Simulation summary

| Crystal | Space group | Case | Method | Remark | Net spin on all the As atoms [electrons] | Net spin on all the Be atoms [electrons] | Net spin on all the Ga atoms [electrons] |
|---|---|---|---|---|---|---|---|
| zinc-blende GaAs | F-43m | Be on Ga's site next to a vacancy of As, charge +1, spin 1/2, about Cs symmetry | PBEsol on HSE06 geometries | this charge is never the stable one | 0.28 | 0.04 | 0.68 |